the reaction MoO2(acac)2(g) + 1/3 (CH3)2NNH2(g) → Mo(s) + 1/3 CH3NCH2(g) + 11/3 CH3CHO(g) + 1/3 HCN(g) + 7/3 CO(g) (acac: acetylacetonate) was studied in CCSD(T) with measured sublimation enthalpies, where its reaction enthalpy at 298 K equals 3.95 eV.

the reaction Ru(C2H5)Cp(CO)2(g) + 6 H2(g) + NH3(g) → Ru(s) + HCN(g) + 2 CO(g) + 6 CH4(g) was studied in ωB97M-V with measured sublimation enthalpies (remark: this method missed its lab check), where its reaction enthalpy at 298 K equals -3.43 eV.

the reaction Ir(CH2CHCHCH2)Cp(g) + 47/2 N2O(g) → Ir(s) + 9 CO2(g) + 47/2 N2(g) + 11/2 H2O(g) was studied in ωB97M-V with measured sublimation enthalpies (remark: this method missed its lab check), where its reaction enthalpy at 298 K equals -73.98 eV.